Calculated properties

- a-SiO$_{2}$ functionalized with OH at 4.1 groups/nm², N atom (in C12H34N4Zr; bonded to H, 2 C and Zr; donating an H bond to O) of reacted Zr(NEtMe)4 (turned into C12H34N4Zr (with H2 from the slab, on O)), coverage 0.69 × 10¹⁴ cm⁻²: r2SCAN+rVV10 (remark: one small patch, and a learned potential made the glass; the surface is metastable, as it has a lower form; other products may be lower) r(N-H) 1.05 Å, N-C bond length (min) 1.48 Å, max. N-C bond distance 1.49 Å, r(N-Zr) 2.36 Å, d(H···O) of the donated H-bond 1.70 Å, height h above the top non-H atom of the adsorbate-free slab 1.0 Å
- NH$_{2}$/NH-terminated β-Si$_{3}$N$_{4}$(0001) with 6.0 NH$_{2}$ nm⁻² and 6.0 NH nm⁻², surface N atom (bonded to 2 H and Si, and to Zn of the adsorbate; level with the adsorbate-free surface's top heavy atom) beside intact adsorbed ZnEt2, coverage 0.67 × 10¹⁴ cm⁻²: r2SCAN+rVV10 r(N-H) 1.02 Å, r(N-Si) 1.76 Å, bond length between surface N and adsorbate Zn 2.21 Å
- (NH$_{2}$ + H)/GaN(10$\bar{1}$0) (one Ga-NH$_{2}$ bond per top Ga, one N-H bond per top N), surface N atom (bonded to H and 3 Ga; donating an H bond to N; 1.8 Å below the surface's top heavy atom; one of 6 alike): r2SCAN+rVV10 r(N-H) 1.03 Å, N-Ga bond length (min) 1.94 Å, max. N-Ga bond distance 1.96 Å, d(H···N) of the donated H-bond 2.28 Å